DFT results

Sn2Si3Ge3 (Pm), +2% [001] uniaxial strain, lateral dimensions fixed / r2SCAN / strain energy per atom: 4.274 meV/atom / uniaxial tensile stress (negative in compression): 2.720 GPa
Hf3TiO8 (C2/m), -0.8% biaxial strain parallel to (001) / PBEsol / strain energy per atom: 1.465 meV/atom / mean biaxial stress (tension positive): -2.459 GPa
4H-SiC, +3% biaxial strain parallel to (10-10), zero out-of-plane strain / EDIP (force field) / strain energy per atom: 31.96 meV/atom / mean biaxial stress (tension positive): 15.86 GPa
Ba3HfZrTiO9 (P3m1), +2% biaxial strain parallel to (0001), zero out-of-plane strain / vdW-DF2 / strain energy per atom: 12.09 meV/atom / mean biaxial stress (tension positive): 6.462 GPa
Ag4TeS7 (P1), +3.6% biaxial strain parallel to (001) / r2SCAN / strain energy per atom: 8.851 meV/atom / mean biaxial stress (tension positive): 1.572 GPa
Zn8SeTe7 (P3m1), -1% biaxial strain parallel to (10-10) / PET-OMAD-S (machine-learned potential) / strain energy per atom: 1.543 meV/atom / mean biaxial stress (tension positive): -0.920 GPa
CaNb2O6 (C2/m), -1% biaxial strain parallel to (001) / vdW-DF / strain energy per atom: 1.684 meV/atom / mean biaxial stress (tension positive): -1.924 GPa
KTaO3 (Pm-3m), +1.2% shear strain between [001] and [110] / PET-OMat-S (machine-learned potential) / strain energy per atom: 0.590 meV/atom / stress in shear: 1.186 GPa
LaCu2BiO2Se2 (P4mm), +1.5% biaxial strain parallel to (100) / MACE-MPA-0 (machine-learned potential) / strain energy per atom: 3.027 meV/atom / mean biaxial stress (tension positive): 1.736 GPa
Si2CGe (I-42d), -0.75% biaxial strain parallel to (001) / PBEsol / strain energy per atom: 1.278 meV/atom / mean biaxial stress (tension positive): -1.797 GPa
cubic double perovskite Ba2ZnWO6, +1.2% biaxial strain parallel to (110) / PBEsol / strain energy per atom: 2.984 meV/atom / mean biaxial stress (tension positive): 2.969 GPa
HfZrO4 (Cmmm), +0.5% biaxial strain in the (100) plane / PET-MAD-S 1.6 (machine-learned potential) / strain energy per atom: 1.068 meV/atom / mean biaxial stress (tension positive): 2.704 GPa
orthorhombic tridymite (SiO2) (C2221), +2% biaxial strain parallel to (100), zero out-of-plane strain / r2SCAN / strain energy per atom: 3.815 meV/atom / mean biaxial stress (tension positive): 2.048 GPa
BaZnO2 (Cmcm), -1.5% biaxial strain parallel to (001) / PET-OMAD-S (machine-learned potential) / strain energy per atom: 4.961 meV/atom / mean biaxial stress (tension positive): -3.544 GPa
high-pressure δ-V2O5, +4.5% biaxial strain parallel to (010) / r2SCAN / strain energy per atom: 32.56 meV/atom / mean biaxial stress (tension positive): 10.66 GPa
Pd4Ni (I4/mmm), uniaxial strain ε = +2% along [110] / MEAM (force field) / strain energy per atom: 1.703 meV/atom / uniaxial tensile stress (negative in compression): 1.989 GPa
CuF3 (P6322), -2% biaxial strain parallel to (10-10) / PBEsol / strain energy per atom: 4.013 meV/atom / mean biaxial stress (tension positive): -3.006 GPa
CdHg5Te6 (P3m1), uniaxial strain ε = +0.8% along [0001] / PBEsol / strain energy per atom: 0.356 meV/atom / uniaxial tensile stress (negative in compression): 0.424 GPa
hexagonal diamond Si (P63/mmc), +1% biaxial strain parallel to (11-20) / spline MEAM (force field) / strain energy per atom: 2.728 meV/atom / mean biaxial stress (tension positive): 2.140 GPa
TaNbGe (Fmmm), uniaxial strain ε = -2% along [001] / SevenNet-0 (machine-learned potential) / strain energy per atom: 2.231 meV/atom / uniaxial tensile stress (negative in compression): -2.147 GPa
InAl2PAs2 (P3m1), uniaxial strain ε = +1% along [0001] / r2SCAN / strain energy per atom: 0.967 meV/atom / uniaxial tensile stress (negative in compression): 1.315 GPa
Sc2O2S (P-3m1), +1.5% biaxial strain parallel to (0001) / PBEsol / strain energy per atom: 4.647 meV/atom / mean biaxial stress (tension positive): 3.840 GPa
SiGe7 (P-4m2), -3% [110] uniaxial strain, lateral dimensions fixed / r2SCAN / strain energy per atom: 8.590 meV/atom / uniaxial tensile stress (negative in compression): -4.143 GPa
Ca3ZnO4 (Cmmm), -2.4% [001] uniaxial strain, lateral dimensions fixed / LDA / strain energy per atom: 5.627 meV/atom / uniaxial tensile stress (negative in compression): -6.279 GPa